Calculated properties

* hexagonal VCrIr$_3$Co$_3$ in P$\bar{6}$m2, No. 187: GGA-PBEsol lowest optical phonon at the zone centre (negative if imaginary) 95.23 cm⁻¹
* MoGeC2 in P3m1: GGA-PBEsol lowest optical phonon at the zone centre (negative if imaginary) 77.58 cm⁻¹
* rhombohedral AlB$_3$As$_4$ in R3m, No. 160: MACE-MPA-0 (machine-learned potential) lowest optical phonon at the zone centre (negative if imaginary) 63.95 cm⁻¹
* hexagonal Sc$_3$PtGa$_2$Al$_3$ in P$\bar{6}$2m, No. 189: GGA-PBEsol lowest optical phonon at the zone centre (negative if imaginary) 115.6 cm⁻¹, resistivity from phonons at 300 K (in the basal plane) 37.26 μΩ cm, resistivity from phonons at 300 K (along c) 20.82 μΩ cm, electron-phonon coupling constant λ 0.155, electrons' mean free path at 300 K 11.91 nm